Calculated properties

Mg2Ga2Te2S3 in P-3m1 / r²SCAN / ε_elec from r2SCAN 6.49
ordered In0.75Al0.25As in P-43m / r²SCAN / ε_elec from r2SCAN 10.96
MgGa2SiN4 in I-42m / r²SCAN / ε_elec from r2SCAN 4.78
Lu2Ge2O7 (lutetium pyrogermanate) in C2/m / r²SCAN / ε_elec from r2SCAN 3.33
Ga5As3S3 in Pmm2 / r²SCAN / ε_elec from r2SCAN 7.90
spinel tin(IV) nitride in Fd-3m / r²SCAN / ε_elec from r2SCAN 7.25
CaBeO2 in I-42d / r²SCAN / ε_elec from r2SCAN 3.41
CuIn3P2Te2 in P-4m2 / r²SCAN / ε_elec from r2SCAN 11.63
BiScSe3 in Pnma / r²SCAN / ε_elec from r2SCAN 9.82
CsPbLaF6 in P3 / r²SCAN / ε_elec from r2SCAN 2.82
InSiS3 in P-31m / r²SCAN / ε_elec from r2SCAN 6.25
MgGe2O5 in Pbam / r²SCAN / ε_elec from r2SCAN 3.52
YSnF7 in P21 / r²SCAN / ε_elec from r2SCAN 2.15
MgSn2O5 in Cmcm / r²SCAN / ε_elec from r2SCAN 3.52
monoclinic gallium(II) telluride / r²SCAN / ε_elec from r2SCAN 8.66; vs experimental value: electronic permittivity 6.2
Pb2MgUO6 in P21/c / r²SCAN / ε_elec from r2SCAN 5.63
NdScBr3 in C2/m / r²SCAN / ε_elec from r2SCAN 7.39
monoclinic fergusonite lutetium niobate / r²SCAN / ε_elec from r2SCAN 4.62
BaBi2O6 in P-31m / r²SCAN / ε_elec from r2SCAN 3.97
Sn(SO4)2 in C2/c / r²SCAN / ε_elec from r2SCAN 2.58
KNa2AsO4 in I-42m / r²SCAN / ε_elec from r2SCAN 2.47
stannite CuZn2InSe4 / r²SCAN / ε_elec from r2SCAN 8.04
Ca3CdTe4 in P-43m / r²SCAN / ε_elec from r2SCAN 4.60
YInSe2 in R-3m / r²SCAN / ε_elec from r2SCAN 8.51